r²SCAN molecular dynamics predicts that one impact of a neutral 5 eV H atom on Si(100)-(2×1):H with one H per dimer Si atom (normal incidence, aimed 0.1 Å from the highest Si atom, on a line passing 0.58 Å from an H 1.4 Å above the top and 0.10 Å from an Si at the top, slab at 0 K, depths below the host's highest atom, negative above it) (remark: the total energy wasn't well conserved; one trajectory, not a mean) has a substrate kinetic energy E_k at 0.3 fs of 0.00 eV, a substrate kinetic energy E_k at 2.3 fs of 0.00 eV, a substrate kinetic energy E_k at 4.4 fs of 0.00 eV, a substrate kinetic energy E_k at 6.4 fs of 0.03 eV, a substrate kinetic energy E_k at 8.7 fs of 0.35 eV and a substrate kinetic energy E_k at 11.5 fs of 1.13 eV.